InAs (indium arsenide) in F-43m, fully relaxed (111)[1-10] shear deformation by DFT-r2SCAN -> shortest interatomic distance d(In–As) at the highest stress for pairs that were neighbours before straining 2.62 Å, largest separation of initially neighbouring indium and arsenic atoms at the highest stress reached 2.72 Å